Formula & Symmetry & Method & Result \\
\hline
rhombohedral Sr$_2$PtAl & R3m, no. 160 & PBEsol & elastic stiffness constant C$_{13}$ 13.79 GPa; elastic stiffness constant C$_{33}$ 26.91 GPa; elastic stiffness constant C$_{44}$ 5.00 GPa; Poisson's ratio (Hill) 0.383; longitudinal sound speed in the polycrystalline material 2.633 km/s; aggregate shear-wave velocity V$_S$ 1.148 km/s \\
tetragonal NiCu$_2$Al & P4/mmm, no. 123 & PBEsol & elastic stiffness constant C$_{13}$ 139.2 GPa; elastic stiffness constant C$_{33}$ 225.9 GPa; elastic stiffness constant C$_{44}$ 100.1 GPa; polarization-averaged intraband plasma energy 6.476 eV; basal-plane Drude plasma energy ħω_p 6.929 eV; c-axis Drude plasma frequency 5.459 eV \\